Calculated properties

tetragonal AgIn2BiS2 (space group I-4m2, #119) by DFT-PBEsol → single-crystal elastic constant C33 55.37 GPa, single-crystal elastic constant C44 14.89 GPa, Poisson's ratio (Voigt–Reuss–Hill average) 0.386, aggregate compressional wave velocity V_P 3.329 km s⁻¹, transverse wave speed c_T in a polycrystalline solid 1.432 km s⁻¹, θ_D from the mean sound velocity 158.5 K
Na3LiTe2 (space group P-4m2) by DFT-r2SCAN → cell volume per atom 29.9 A^3/atom
orthorhombic CaLaPdZn2 (space group Imm2, #44), (100) biaxial strain, ε = +2.4% by r2SCAN+SOC → mean density of states in a window of roughly ±0.2 eV centred on E_F 0.674 states/eV per atom, E_strain 7.403 meV atom⁻¹, average in-plane stress (tensile positive) 2.053 GPa
TiBiS2 (space group P-6m2) by SCAN → magnetic moment per atom 0.23 μ_B/atom
LiZn2GaSe4 (space group I-42m) by DD-PBE0 → calculated band gap 2.67 eV
Co3N (space group P6322), -2.25% biaxial strain in the (11-20) plane, other dimensions held by HISS (remark: doubtful: the cell isn't fully relaxed) → calculated band gap 0.00 eV
tetragonal AgZnPO4 (space group I-4, #82), (001) biaxial strain, ε = +0.8% by DFT-PBEsol → calculated minimum direct band gap 2.211 eV
cubic Co3Si (space group Pm-3m, #221), (111) biaxial strain, ε = -0.75% by HISS → magnetic moment per atom 1.23 μ_B/atom
triclinic GaAsSSe3 (space group P1, #1) by DFT (LDA) (remark: doubtful: it relaxed to a cell whose proportions differ from the given one's by over 8%) → m_h* (harmonic average over directions) 0.270 m_0
cubic Hf2MoAu (space group Fm-3m, #225) by r2SCAN-L → mean density of states in a window of roughly ±0.2 eV centred on E_F 0.778 states/eV per atom, average Fermi velocity 3.951 10⁵ m/s
tetragonal TiCuAu (space group I4mm, #107) by DFT-HSE06 → calculated band gap 0.00 eV
orthorhombic Ta2AuZn (space group Cmm2, #35) by DFT-r2SCAN → mean density of states in a window of roughly ±0.2 eV centred on E_F 0.566 states/eV per atom, average Fermi velocity 5.017 10⁵ m/s, orientationally averaged unscreened plasma frequency 5.414 eV, mean ρ_0 × λ over crystal directions 10.64 10⁻¹⁶ Ω m²
trigonal AsSeCl (space group P3m1, #156) by DFT (LDA) → min. optical phonon freq. at Γ (imag. as negative) 120.2 1/cm
VWPt6 (space group P-6m2) by DFT-r2SCAN → cell volume per atom 15.0 A^3/atom
trigonal ordered Ga1.5Al0.5AsBi (space group P3m1, #156) by PET-OMat-S (machine-learned potential) (remark: without LO-TO splitting) → highest optical phonon frequency at Γ 324 1/cm
cubic ordered RbHg0.5Zn0.5F3 (space group Fm-3m, #225) by DFT-PBEsol (remark: without LO-TO splitting) → highest optical phonon frequency at Γ 482 1/cm
orthorhombic TaPt (space group Amm2, #38) by DFT-r2SCAN (remark: without LO-TO splitting) → highest optical phonon frequency at Γ 173 1/cm
tetragonal InO (space group I4/mmm, #139) by DFT-r2SCAN → cell volume per atom 18.3 A^3/atom
trigonal Mo2Ru3Ni (space group P3m1, #156) by DFT-PBEsol (remark: without LO-TO splitting) → highest optical phonon frequency at Γ 257 1/cm
orthorhombic ordered CdS0.5Te0.5 (space group Pmn21, #31) by PET-OMAD-S (machine-learned potential) (remark: without LO-TO splitting) → highest optical phonon frequency at Γ 269 1/cm
hexagonal CoB2 (space group P63/mmc, #194), lattice parameters set to RuB2 values by r2SCAN+SOC → mean density of states in a window of roughly ±0.2 eV centred on E_F 0.652 states/eV per atom
tetragonal Sn3Ge2C (space group I-4m2, #119) by rev-vdW-DF2 → mean density of states in a window of roughly ±0.2 eV centred on E_F 0.161 states/eV per atom, modulus of rigidity (Hill average) 31.49 GPa, polycrystalline Young's modulus (Hill) 79.39 GPa, single-crystal elastic constant C11 98.13 GPa, single-crystal elastic constant C12 31.47 GPa, single-crystal elastic constant C13 37.91 GPa
rhombohedral BaMgTe2 (space group R-3m, #166) by DFT-PBEsol → min. optical phonon freq. at Γ (imag. as negative) 82.57 1/cm, direction-averaged optical dielectric constant 7.860, mean long-wavelength refractive index 2.804
orthorhombic BaCa2O3 (space group Immm, #71) by DFT-r2SCAN (remark: doubtful) → m_h* (harmonic average over directions) 0.868 m_0